CsTlIn2Br8 (space group I-4) / r²SCAN+rVV10 shifted to the HSE06 gap / threshold energy for direct absorption of 1 per micrometer: 4.17 eV / calculated absorption onset relative to the band gap: 0.09 eV / threshold energy for direct absorption of 10 per micrometer: 4.26 eV / linear absorption coefficient (direct transitions, 589 nm): 0.00 per μm / limiting efficiency of a 0.5-micrometre-thick solar cell based on the direct absorption spectrum: 0.0 %
ErSbO4 (space group P2_1/c) / r²SCAN shifted to the HSE06 gap (remark: 4f levels left out) / threshold energy for direct absorption of 1 per micrometer: 4.48 eV / calculated absorption onset relative to the band gap: 0.17 eV / threshold energy for direct absorption of 10 per micrometer: 5.21 eV / linear absorption coefficient (direct transitions, 589 nm): 0.00 per μm / limiting efficiency of a 0.5-micrometre-thick solar cell based on the direct absorption spectrum: 0.0 %
lithium metaarsenite (space group P2_1/c) / r²SCAN+rVV10 shifted to the HSE06 gap / threshold energy for direct absorption of 1 per micrometer: 5.18 eV / calculated absorption onset relative to the band gap: 0.19 eV / threshold energy for direct absorption of 10 per micrometer: 5.35 eV / linear absorption coefficient (direct transitions, 589 nm): 0.00 per μm / limiting efficiency of a 0.5-micrometre-thick solar cell based on the direct absorption spectrum: 0.0 %
C13H15FN2O2 (space group C2/c) / r²SCAN+rVV10 shifted to the HSE06 gap / threshold energy for direct absorption of 1 per micrometer: 2.81 eV / calculated absorption onset relative to the band gap: 0.03 eV / threshold energy for direct absorption of 10 per micrometer: 2.82 eV / linear absorption coefficient (direct transitions, 589 nm): 0.00 per μm / limiting efficiency of a 0.5-micrometre-thick solar cell based on the direct absorption spectrum: 5.8 %